First-principles data

| crystal | space group | case | theory | remark | result |
|---|---|---|---|---|---|
| InAu2Sb | Pm | neutral Au vacancy (next to 2 Au, 4 In and 2 Sb), 32-atom cell, from the pure elements | hybrid DFT (HSE06) | doubtful: it includes the strain energy of another functional's geometry | defect formation enthalpy ΔHf 0.46 eV |
| Ga12TiY3 | P4/mmm, No. 123 | neutral antisite Ti on the Y sublattice (site 1 of 2), supercell size: 32 atoms, reference: pure elements | hybrid DFT (HSE06) | doubtful: it includes the strain energy of another functional's geometry | defect formation enthalpy ΔHf 1.12 eV |
| Ga2STe2 | Imm2, No. 44 | - | HSEsol+SOC | - | theoretical electronic band gap 2.10 eV |
| AlInCu2Te4 | I-42m, No. 121 | (100) face, d_slab = 6.1 Å | WC | doubtful: it includes the strain energy of another functional's geometry | E_surf 0.56 J/m^2 |
| PdMoWV | I4mm, No. 107 | - | DFT (PBEsol) | - | Debye temperature from elastic wave velocities 375.0 K |
| PbAgSeF | P4/nmm, No. 129 | (101) face, d_slab = 11.2 Å | DFT (r2SCAN) | - | E_vac − E_CBM 3.92 eV |
| Co2La2Si | R-3m, No. 166 | - | HISS | - | density of states within about 0.4 eV of the Fermi energy 0.744 states/eV per atom |
| Pd6HfSc | P4/mmm, No. 123 | Ni-for-Pd substitution (next to 4 Hf and 8 Pd), site fraction 1/24 | hybrid DFT (HSE06) | - | energy of substitution 0.89 eV |
| HgPdTl2Cl6 | C2/m, No. 12 | - | hybrid DFT (HSE06) | - | formation energy from the elements -0.87 eV/atom |
| TaNbNi2Al4 | Cm | (010) surface, 9.4 Å film | BEEF-vdW | - | vacuum work function 4.44 eV |
| Cu5Pd6Ge | Cmmm, No. 65 | - | DFT (PBEsol) | - | min. optical phonon freq. at Γ (imag. as negative) 43.78 cm⁻¹ |
| Sr3LaMgIn3 | R3m | - | hybrid DFT (HSE06) | doubtful: it includes the strain energy of another functional's geometry | mixing enthalpy with respect to R-3m La4MgIn3 and R-3m Sr4MgIn3 13.68 meV atom⁻¹ |
| Cu2ScMg | Fm-3m, No. 225 | (110) face, d_slab = 8.9 Å | r²SCAN+D3(BJ) | - | density of states within about 0.2 eV of the Fermi energy 0.687 states/eV per atom |
| Al4InSb5 | I-4, No. 82 | (100) face, d_slab = 14.8 Å | DFT (PBEsol) | - | E_vac − E_CBM 4.36 eV |
| SrB2C2 | I4/mcm, No. 140 | - | PET-OMat-S (machine-learned potential) | - | K0 123 GPa |
| BiInRbH | R3m, No. 160 | neutral antisite Bi on the In sublattice, supercell size: 32 atoms, reference: pure elements | SevenNet-0 (machine-learned potential) | - | defect formation enthalpy ΔHf 0.31 eV |